DFT results

crystal & symmetry & system & functional & remark & work function [eV] \\
\hline
TiRu6Al5 & Cmmm & (010) surface, 6.3 Å film & r²SCAN+SOC & - & 4.71 \\
Sr$_2$MgZn & - & (110)-cut slab, ~8 Å thick, outermost Mg replaced by Tl & HSE06 & - & 2.96 \\
PdNiCu$_4$ & No. 123 & (101) face, 10.2 Å thick film & PBEsol & - & 4.75 \\
IrGe2 & Fm-3m & (110) surface, 12.5 Å film & PBEsol & - & 4.73 \\
UAu$_2$ & No. 191 & (10-10) face, 16.6 Å thick film & rVV10 & not the ground state & 4.94 \\
B2 VRu & No. 221 & (110) face, 12.6 Å thick film & r²SCAN+SOC & - & 4.64 \\
Pd$_4$AuSn & No. 12 & (100) face, 16.7 Å thick film & r2SCAN & - & 4.48 \\
MoZn$_3$ & No. 194 & (0001) face, 6.6 Å thick film & PBEsol & - & 4.51 \\